HSE06 run on beta-Si3N4, O atom occupying a N lattice site adjacent to a Mg atom occupying a Si lattice site, charge +1, spin 1, on the N site with 3 Si at a mean 1.74 Å, about C1 symmetry, nucleus: Mg with 3 N at 1.90 to 2.01 Å and 1 O at 1.94 Å, part of the defect, 1.97 Å from the atom with the most spin (remark: the isotropic part lacks core polarization) finished: ²⁵Mg HFC principal component Aii (smallest in magnitude) = 3.11 MHz, ²⁵Mg A-tensor eigenvalue ranked second by absolute value = 3.26 MHz, ²⁵Mg HFC principal component Aii (largest in magnitude) = 3.40 MHz
HSE06 run on MgO, oxygen divacancy, charge +1, spin 1/2, about D2h symmetry, nucleus: Mg with 5 O at 2.03 to 2.10 Å, with the most spin, mean of 4 alike (remark: the isotropic part lacks core polarization) finished: ²⁵Mg HFC principal component Aii (smallest in magnitude) = -9.55 MHz, ²⁵Mg A-tensor eigenvalue ranked second by absolute value = -9.56 MHz, ²⁵Mg HFC principal component Aii (largest in magnitude) = -13.2 MHz
HSE06 run on bixbyite In2O3 (Ia-3), Mg on In's site, charge 0, spin 1/2, on the In site with 6 O at a mean 2.19 Å, about C2 symmetry, nucleus: Mg with 6 O at 2.09 to 2.17 Å, part of the defect, 2.09 Å from the atom with the most spin (remark: a lower, rearranged state exists; the isotropic part lacks core polarization) finished: ²⁵Mg HFC principal component Aii (smallest in magnitude) = 4.53 MHz, ²⁵Mg A-tensor eigenvalue ranked second by absolute value = 4.69 MHz, ²⁵Mg HFC principal component Aii (largest in magnitude) = 5.05 MHz
HSE06 run on α-quartz SiO2 (P3221), Mg atom occupying a Si lattice site adjacent to a B atom occupying a Si lattice site, charge 0, spin 1/2, about C1 symmetry, nucleus: Mg with 4 O at 1.82 to 2.25 Å, part of the defect, 2.12 Å from the atom with the most spin (remark: the isotropic part lacks core polarization) finished: ²⁵Mg HFC principal component Aii (smallest in magnitude) = 1.29 MHz, ²⁵Mg A-tensor eigenvalue ranked second by absolute value = 2.01 MHz, ²⁵Mg HFC principal component Aii (largest in magnitude) = 2.06 MHz
HSE06 run on monoclinic HfO2 (P21/c), missing O atom adjacent to a Mg atom occupying a Hf lattice site, charge -1, spin 1/2, on the O site with 3 Hf at a mean 2.08 Å, about C1 symmetry, nucleus: Mg with 6 O at 2.03 to 2.33 Å, part of the defect, 4.15 Å from the atom with the most spin (remark: the isotropic part lacks core polarization) finished: ²⁵Mg HFC principal component Aii (smallest in magnitude) = -3.14 MHz, ²⁵Mg A-tensor eigenvalue ranked second by absolute value = -3.15 MHz, ²⁵Mg HFC principal component Aii (largest in magnitude) = -4.52 MHz